Calculated properties

Crystal, Symmetry, Functional, Density of states at the Fermi level [per eV per atom]
SrCaAu3, "Cmcm, orthorhombic", r²SCAN, 0.38
K2SrZnBi2, "Pmc21, orthorhombic", r²SCAN+rVV10, 0.004
CoAl2, "Fd-3m, cubic", r²SCAN, 0.50
Ta3VB8, "P6/mmm, hexagonal", r²SCAN, 0.34